First-principles data

At the r2SCAN meta-GGA level, Ge-doped InAs (F-43m, 2.8×10²⁰ cm⁻³, 1.56% of In sites substituted) (neutral dopants in a periodic supercell, undoped r2SCAN+rVV10 lattice parameters) (remark: not checked against measurements) shows a SOC-induced change in E_F − E_CBM (undoped host, rigid-band approximation, same electron concentration) of -0.001 eV. According to r2SCAN-D4//ωB97X-D3(BJ), gaseous GeF4(PH3) (name: tetrafluoro(phosphine)germanium) (remark: not checked against measurements) has an IE_v of 11.22 eV, an adiabatic ionization energy (cation is a weakly bound complex of fragments) of 9.54 eV, an adiabatic electron affinity (AEA) with the anion as a loose complex of fragments of 1.59 eV and a vertical photodetachment energy of the anion (loosely associated fragments) of 3.83 eV.